Simulation summary

We ran r2SCAN+D3(BJ) on W substituting for Ta in Bi3TaO7 in C2221 (1 in 4) and found that its net spin moment of the cell is 1 μB.
When hexagonal Cu3La2Si (10-10) in P63/mmc, no. 194 (9.5 Å film) is calculated with HSE06 (remark: doubtful: it includes the strain energy of another functional's geometry), the surface energy is 0.94 J/m2.
When a P dopant on a C site (next to 1 Cr and 5 Mo) in orthorhombic CrMo5C6 in Imm2, no. 44 (1 in 12) is calculated with r2SCAN, the density of states within about 0.4 eV of the Fermi level is 0.254 states/eV per atom.
We ran r2SCAN+rVV10 on Sc2ZrNiAu2Al3 in Amm2 and found that its volume is 17.4 Å³/atom.
We ran vdW-DF on monoclinic SnMnS3 in P21/m, no. 11 and found that its calculated band gap is 0.00 eV.
We ran PBEsol on orthorhombic SnZnCo (100) in Ama2, no. 40 (10.3 Å film) and found that its calculated band gap is 0.00 eV.
When the (10-10) surface of AuZn5 in P-62m (16.5 Å film) is calculated with vdW-DF-C09, the work function is 3.10 eV.
When a Ti dopant on a Mo site in tetragonal MoSrO4 (1 in 4) is calculated with PBEsol, the calculated widest gap near the Fermi level is 3.289 eV and the calculated gap between filled and empty levels is 0.000 eV.
When the (110) surface of PdAgZnIn in F-43m (9.0 Å film) is calculated with r2SCAN, the work function is 4.52 eV.
When neutral Mn on the Si site (5-fold site) in tetragonal Mn4YLaSi4 in P4/mmm, no. 123 (30-atom cell) is calculated with PBEsol (remark: doubtful), the density of states within about 0.4 eV of the Fermi level is 0.754 states/eV per atom, the spin polarisation near the Fermi level is -14.55 %, the net spin moment of the cell is 17.05 μB and the largest spin moment on one atom is 1.796 μB.
We ran r2SCAN on orthorhombic Ir2W3NbTa4 in Amm2, no. 38 and found that its density of states within about 0.4 eV of the Fermi level is 0.635 states/eV per atom.
We ran PBEsol on hexagonal ordered Al0.125In0.875 in P-6m2, no. 187 and found that its density is 6.993 g/cm³, its mean distance to the nearest neighbour is 3.231 Å, its lattice constant a is 6.517 Å, its lattice constant c is 5.363 Å, its mean distance from Al to its 12 nearest neighbours is 3.256 Å and its mean distance from In to its 12 nearest neighbours is 3.269 Å.
We ran LDA on tetragonal In2Zr4N (001) in I41/amd, no. 141 (13.8 Å film) (remark: doubtful: it includes the strain energy of another functional's geometry) and found that its surface energy is 1.30 J/m2.
When monoclinic SnZrCa2P3N in Pm, no. 6 is calculated with r2SCAN, the volume is 20.4 Å³/atom.
When tetragonal Cr5Mo4 in I4/mmm, no. 139 is calculated with SevenNet-0 (machine-learned potential), the bulk modulus is 237 GPa.
When orthorhombic TiZrHf2N2 (010) in Amm2, no. 38 (15.0 Å film) is calculated with LDA (remark: doubtful: it includes the strain energy of another functional's geometry), the surface energy is 2.71 J/m2.